{"compound": "orthorhombic perovskite CoNaF3", "system": "(100) surface, 8.4 Å thick film", "method": "HSE06", "remark": "not the ground state", "mean distance to the nearest neighbour [Å]": 2.033, "distance between the film's outermost nuclei [Å]": 7.554, "shortest distance between two atoms [Å]": 1.905}
{"compound": "Cu3SbSe4", "space_group": "I-42m", "method": "r²SCAN", "lattice constant a [Å]": 5.664, "lattice constant c [Å]": 11.29, "measured": "a = 5.654, c = 11.256 Å (298 K)"}